Simulation summary

| compound | symmetry | case | method | defect formation energy [eV] |
|---|---|---|---|---|
| Sc₄SbTe₃ | Cmmm | neutral Sb vacancy, 32-site supercell, all Δμ = 0 relative to the elemental phases | DFT-PBEsol | 2.84 |